Calculated properties

2H-MoSe₂, point defect Bᵢ by r²SCAN+rVV10 with HSE06 band edges (remark: a lower state may be missing) → highest stable charge 1 e, lowest stable charge -1 e
α-AlF3 [R-3c], interstitial O by r²SCAN with HSE06 band edges (remark: a lower state may be missing) → highest stable charge 1 e